Computed values

1. BaAu2AlGa in P21/m, 2 + 2 superlattice: MACE-MPA-0 (machine-learned potential) modulus of rigidity (Hill average) 23.72 GPa, Young's modulus (Voigt–Reuss–Hill average) 62.60 GPa, Poisson's ratio (Voigt–Reuss–Hill average) 0.320, aggregate compressional wave velocity VP 3.173 km s⁻¹, shear sound speed (polycrystalline) 1.634 km s⁻¹, Debye temperature ΘD from the average sound velocity 190.3 K
2. AgCu6In in P-6m2: PBEsol mean atomic volume 13.2 Å^3/atom
3. Zr2Mn2Zn6CuHg in R3m, 2/2 superlattice: SevenNet-l3i5 (machine-learned potential) mean atomic volume 16.2 Å^3/atom
4. Na4SiGeO6 in Cm, 2/2 superlattice: LDA mean atomic volume 12.8 Å^3/atom